{"formula": "the first transition state in the aqueous cleavage of the Ge-O bond of GeH3-OH by water", "case": "3 further explicit waters, in pure water, associative path; at this point: Ge-O forms and 2 H transfers", "xc": "B3LYP-D4/C-PCM", "interatomic distance r(Ge-O) for the bond to the departing group [angstrom]": 1.942, "magnitude of the imaginary vibrational frequency [1/cm]": 290, "incipient Ge–O bond length [angstrom]": 2.501, "angle θ between the incipient bond and the bond to the leaving group (LG) [°]": 178}
{"formula": "intermediate in the aqueous cleavage of the Ge-O bond of Ge(OH)3-OSiH3 (a cluster model of SiGe's oxide) by HF2⁻", "case": "2 further explicit waters, etchant at 1 mol/L, associative path; at this point: adduct", "xc": "B3LYP-D4/C-PCM", "interatomic distance r(Ge-O) for the bond to the departing group [angstrom]": 1.801, "Ge–F bond distance (new bond) [angstrom]": 1.895, "angle subtended at the central atom by the added group and the leaving group [°]": 89}